DFT results

formula, case, theory, remark, result
"hydroxylated monoclinic HfO2(-111), with 2.3 terminal OH, 2.3 bridging OH and 2.3 H2O per nm²", "C atom (in C8H24N4Ta; bonded to 3 H and N; one of 8 alike) of the adsorbed product of the step O-H* + Ta(NMe2)5 → O-Ta(NMe2)4* + HNMe2, coverage 0.76 per nm²", PBEsol ΔSCF on r2SCAN+rVV10 geometries, "its lab check passed, but had no case like this; the product may have lower forms", binding energy E_b of the carbon 1s level with respect to the vacuum level of the surface without adsorbates (calibrated to one measured line) 289.97 eV
"surface of dried amorphous SiO2, with exposed Si atoms under strain and 1.4 free OH per square nanometre", "C atom (bonded to 3 H and Hf) of intact adsorbed HfCp2Me2, θ = 0.69 nm⁻²", PBEsol ΔSCF on r2SCAN+rVV10 geometries, "its lab check passed, but had no case like this; one small patch, and a learned potential made the glass; the surface is metastable, as it has a lower form; partly dissociated, with a bond stretched by over 18%; at best metastable, as a reacted form is lower", binding energy E_b of the carbon 1s level with respect to the vacuum level of the surface without adsorbates (calibrated to one measured line) 290.06 eV
uncovered (111) face of copper, "C atom (bonded to 3 H and N; one of 8 alike) of intact adsorbed Sn(NMe2)4, θ = 0.67 nm⁻²", PBEsol ΔSCF on r2SCAN+rVV10 geometries, "its lab check passed, but had no case like this; partly dissociated, with a bond stretched by over 18%; at best metastable, as a reacted form is lower; a charge-transfer final state, so the main line may lie higher", "C 1s core-level binding energy (CLBE, Fermi-level reference, aligned to one measured peak) 285.18 eV"
OH-terminated amorphous InGaZnO4 (6.9 OH nm⁻²), "C atom (in C6H16HfN2; bonded to 3 H and C; 2.7 Å above the adsorbate-free surface's top heavy atom) of the adsorbed product of the step O-H* + O-Hf(NEtMe)3* → (O)2Hf(NEtMe)2* + HNEtMe (earlier: Hf(NEtMe)4 binds at O-H and loses NEtMe as HNEtMe), θ = 0.86 nm⁻²", r2SCAN ΔSCF on r2SCAN+rVV10 geometries, "its lab check passed, but had no case like this; one small patch, and a learned potential made the glass; the surface is metastable, as it has a lower form; the product may have lower forms", binding energy E_b of the carbon 1s level with respect to the vacuum level of the surface without adsorbates (calibrated to one measured line) 290.35 eV
hydroxylated anatase TiO2(001) at a terminal OH coverage of 4.7 nm⁻², "C atom (in C6H18N3O3Ti; bonded to 3 H and N; one of 5 alike) of the adsorbed product of the step O-Ti(NMe2)3* + O3 → O-Ti(NMe2)2(NMeCH2-OOOH)* (earlier: Ti(NMe2)4 binds at O-H and loses NMe2 as HNMe2), θ = 0.78 nm⁻²", r2SCAN ΔSCF on r2SCAN+rVV10 geometries, "its lab check passed, but had no case like this; the real surface's full reconstruction is left out; the product may have lower forms", binding energy E_b of the carbon 1s level with respect to the vacuum level of the surface without adsorbates (calibrated to one measured line) 290.96 eV
uncovered (111) face of aluminum, "C atom (bonded to 3 H and C; one of 4 alike) of intact adsorbed Hf(NEtMe)4, θ = 0.69 nm⁻²", RPBE ΔSCF on r2SCAN+rVV10 geometries, "its lab check passed, but had no case like this; the hole is probably overscreened in this small cell; a charge-transfer final state, so the main line may lie higher", "C 1s core-level binding energy (CLBE, Fermi-level reference, aligned to one measured peak) 285.59 eV"
clean (10-10)-oriented AlN surface, "C atom (bonded to O and W; C-O 1.21 Å, C-W 1.95 Å; one of 2 alike) of intact adsorbed W(CO)6, θ = 1.08 nm⁻²", r2SCAN ΔSCF on r2SCAN+rVV10 geometries, "its lab check passed, but had no case like this; at best metastable, as a reacted form is lower; a bond of the surface opens; less sure, as electrons probably drifted into a level that the hole pulls down", binding energy E_b of the carbon 1s level with respect to the vacuum level of the surface without adsorbates (calibrated to one measured line) 290.65 eV
clean (110)-oriented RuAl surface, "C atom (bonded to H and 2 C, and to Ru and Al of the surface) of intact adsorbed CoCp2, θ = 1.00 nm⁻²", r2SCAN ΔSCF on r2SCAN+rVV10 geometries, "its lab check passed, but had no case like this; partly dissociated, with a bond stretched by over 18%; may be in another magnetic state; at best metastable, as a reacted form is lower", "C 1s core-level binding energy (CLBE, Fermi-level reference, aligned to one measured peak) 284.07 eV"
clean (100)-oriented TiN surface, "C atom (in C4H12NSi; bonded to 3 H and C; one of 3 alike) of the adsorbed product of the step SiH2(NHtBu)2 → SiH2(NHtBu)* + NHtBu*, θ = 0.86 nm⁻²", r2SCAN ΔSCF on r2SCAN+rVV10 geometries, "its lab check passed, but had no case like this; the program warned about the relaxation's electronic state; the product may have lower forms; the hole is probably overscreened in this small cell", "C 1s core-level binding energy (CLBE, Fermi-level reference, aligned to one measured peak) 286.34 eV"
monoclinic ZrO2(-111) hydroxylated to 4.5 bridged OH groups/nm², "C atom (bonded to 3 H and In, and to Zr of the surface) of intact adsorbed InMe3, θ = 0.75 nm⁻²", PBEsol ΔSCF on r2SCAN+rVV10 geometries, "its lab check passed, but had no case like this; a bond of the surface opens", binding energy E_b of the carbon 1s level with respect to the vacuum level of the surface without adsorbates (calibrated to one measured line) 288.18 eV
bare β-Si3N4 (10-10) surface, "C atom (bonded to 3 H and Si; C-Si 1.84 Å; one of 2 alike) of intact adsorbed SiMe3(NMe2), θ = 0.76 nm⁻²", r2SCAN ΔSCF on r2SCAN+rVV10 geometries, "its lab check passed, but had no case like this; a bond of the surface opens", binding energy E_b of the carbon 1s level with respect to the vacuum level of the surface without adsorbates (calibrated to one measured line) 289.93 eV
hydroxylated (0001) surface of hexagonal La2O3 with 10.0 OH groups per nm², "C atom (in C12H29N3Ta; bonded to N and 3 C) of the adsorbed product of the step O-H* + Ta(NtBu)(NEt2)3 → O-Ta(NtBu)(NEt2)2* + HNEt2, θ = 0.83 nm⁻²", HSE06 ΔSCF on r2SCAN+rVV10 geometries, "its lab check passed, but had no case like this; one of several forms of this termination; the surface is metastable, as it has a lower form; the product may have lower forms; a little less sure, as it converged slowly", binding energy E_b of the carbon 1s level with respect to the vacuum level of the surface without adsorbates (calibrated to one measured line) 289.48 eV
uncovered (0001) face of ruthenium, "C atom (bonded to 2 H, C and Si) of intact adsorbed Si(nPr)(OMe)3, θ = 0.63 nm⁻²", RPBE ΔSCF on r2SCAN+rVV10 geometries, "its lab check passed, but had no case like this", "C 1s core-level binding energy (CLBE, Fermi-level reference, aligned to one measured peak) 284.33 eV"
bare GaN(10-10), "C atom (in C8H13Pt; bonded to H, 2 C and Pt; one of 2 alike) of reacted Pt(MeCp)Me3 (split into C8H13Pt (on Ga and N) and CH3 (on Ga)), coverage 1.01 per nm²", PBEsol ΔSCF on r2SCAN+rVV10 geometries, "its lab check passed, but had no case like this; other products may be lower", binding energy E_b of the carbon 1s level with respect to the vacuum level of the surface without adsorbates (calibrated to one measured line) 289.80 eV
uncovered (110) face of tungsten, "C atom (bonded to H and 2 C, and to W of the surface; C-C 1.48 to 1.49 Å, C-surface W 2.22 Å) of intact adsorbed Mo(C6H6)2, θ = 0.88 nm⁻²", RPBE ΔSCF on r2SCAN+rVV10 geometries, "its lab check passed, but had no case like this; partly dissociated, with a bond stretched by over 18%", "C 1s core-level binding energy (CLBE, Fermi-level reference, aligned to one measured peak) 283.66 eV"
Pt(111) with one fcc-bound O atom per four top-layer Pt atoms (2×2 periodicity), "C atom (in C5H5Ru; bonded to H, 2 C and Ru; one of 5 alike) of the adsorbed product of the step RuCp2 → Ru(C5H5)* + C5H5*, θ = 0.94 nm⁻²", RPBE ΔSCF on r2SCAN+rVV10 geometries, "its lab check passed, but had no case like this; the program warned about the relaxation's electronic state; the product may have lower forms", "C 1s core-level binding energy (CLBE, Fermi-level reference, aligned to one measured peak) 284.56 eV"